Computed values

According to PBEsol, AlCu [P21/m] has an electron-phonon coupling constant λ of 0.308 and an electronic mean free path at T = 300 K of 18.53 nm.
At the r2SCAN level, Ti3NbC4 [Pmmm] shows an electron-phonon coupling constant λ of 0.419 and an electronic mean free path at T = 300 K of 8.271 nm.
At the r2SCAN level, Sr2AgZn [Amm2] shows an electron-phonon coupling constant λ of 0.304 and an electronic mean free path at T = 300 K of 8.833 nm.
At the r2SCAN level, AuCa4 [Pm-3m] (keeping the Ca4Ni lattice) shows an electron-phonon coupling constant λ of 0.224 and an electronic mean free path at T = 300 K of 11.27 nm.
According to PBEsol, IrPtW2 [Amm2] (keeping the W2PtAg lattice) has an electron-phonon coupling constant λ of 0.769 and an electronic mean free path at T = 300 K of 2.541 nm.
According to PBEsol, Ti2CSi [Pmc21] (remark: doubtful) has an electron-phonon coupling constant λ of 0.135 and an electronic mean free path at T = 300 K of 13.29 nm.
According to PBEsol, Nb2Ta2CN [Imm2] (remark: doubtful) has an electron-phonon coupling constant λ of 1.042 and an electronic mean free path at T = 300 K of 1.352 nm.
According to r2SCAN, ReHf [Pm-3m] (keeping the TiRe lattice) has an electron-phonon coupling constant λ of 0.267 and an electronic mean free path at T = 300 K of 19.30 nm.
According to PBEsol, Sc2AgSn [Fm-3m] (remark: doubtful: two programs disagree under PBEsol) has an electron-phonon coupling constant λ of 0.440.
At the r2SCAN level, ordered Ti0.5Hf0.5Si [Pmc2_1] (keeping the TiNbSi2 lattice) shows an electron-phonon coupling constant λ of 0.126 and an electronic mean free path at T = 300 K of 18.20 nm.
According to r2SCAN, AgLuMg2 [F-43m] (keeping the Mg2LaAg lattice) has an electron-phonon coupling constant λ of 0.519 and an electronic mean free path at T = 300 K of 6.096 nm.
At the r2SCAN level, TiRu2Nb [Fm-3m] shows an electron-phonon coupling constant λ of 1.081 and an electronic mean free path at T = 300 K of 3.123 nm.
At the r2SCAN level, Hf2CN [Pmma] (on the lattice of Nb2CN) shows an electron-phonon coupling constant λ of 0.464 and an electronic mean free path at T = 300 K of 7.426 nm.
According to r2SCAN, GaAg3Ca2 [Cm] has an electron-phonon coupling constant λ of 0.423 and an electronic mean free path at T = 300 K of 5.692 nm.
According to PBEsol, NiCo3Si8 [Pm-3m] ((110) in-plane biaxial strain of +1.5%) has an electron-phonon coupling constant λ of 0.300 and an electronic mean free path at T = 300 K of 13.98 nm.
At the r2SCAN level, ScAgZn2 [Fm-3m] shows an electron-phonon coupling constant λ of 0.409 and an electronic mean free path at T = 300 K of 7.048 nm.